Computed values

crystal & system & functional & remark & bond strength (BDE, 0 K) [eV] \\
\hline
gas-phase dissociation SiCl3(iPr-amd) → SiCl2(iPr-amd) + Cl & iPr-amd: N,N'-diisopropylacetamidinato & PBE0-D3(BJ)//ωB97X-D3(BJ) & not checked against measurements & 4.41 \\
vapor-phase elimination of atomic Cl from PtCl2(CO)2 to give PtCl(CO)2 & - & CCSD(T)//ωB97X-D3(BJ) & not checked against measurements & 3.36 \\
gas-phase dissociation BMe2(dmp) → BMe2 + dmp & dmp: 3-dimethylaminopropyl & r²SCAN-D4//ωB97X-D3(BJ) & not checked against measurements & 4.48 \\
gas-phase dissociation BMe(NMe2)2 → B(NMe2)2 + CH3 & - & CCSD(T)//ωB97X-D3(BJ) & not checked against measurements & 4.27 \\
gas-phase dissociation S(OEt)2 → S(OEt) + OEt & - & ωB97M-V//ωB97X-D3(BJ) & not checked against measurements; a structure keeps a stray imaginary mode & 2.68 \\
gas-phase dissociation NbO(OH)(OiPr)2 → NbO(OH)(OiPr) + OiPr & - & PBE0-D3(BJ)//ωB97X-D3(BJ) & not checked against measurements & 4.59 \\
gas-phase dissociation InCl2(hmds) → InCl(hmds) + Cl & hmds: bis(trimethylsilyl)amido & r²SCAN-D4//ωB97X-D3(BJ) & not checked against measurements & 3.81 \\
the gas-phase dissociation LaCp2(SiH3) → LaCp2 + SiH3 & - & ωB97M-V//ωB97X-D3(BJ) & not checked against measurements & 2.70 \\
gas-phase dissociation AlCl2(OSiMe3) → AlCl2 + OSiMe3 & - & CCSD(T)//ωB97X-D3(BJ) & not checked against measurements & 5.84 \\
gas-phase dissociation Sc(SMe)3 → Sc(SMe)2 + SMe & - & CCSD(T)//ωB97X-D3(BJ) & not checked against measurements & 3.95 \\
gas-phase dissociation Ti(CH2tBu)Cl3 → Ti(CH2tBu)Cl2 + Cl & - & ωB97M-V//ωB97X-D3(BJ) & not checked against measurements & 4.05 \\
gas-phase dissociation MnEt(CO)5 → Mn(CO)5 + C2H5 & - & ωB97M-V//ωB97X-D3(BJ) & not checked against measurements & 1.82 \\
vapor-phase elimination of atomic F from ZrF4(NH3) to give ZrF3(NH3) & - & CCSD(T)//ωB97X-D3(BJ) & not checked against measurements & 6.84 \\
gas-phase dissociation CoCp(C2Me2) → CoCp + MeC≡CMe & C2Me2: 2-butyne & ωB97M-V//ωB97X-D3(BJ) & not checked against measurements; a ground state's spin is unsure & 1.90 \\
gas-phase dissociation W(CO)4(NMe3) → W(CO)4 + NMe3 & - & B2GP-PLYP-D3(BJ)//ωB97X-D3(BJ) & not checked against measurements & 1.96 \\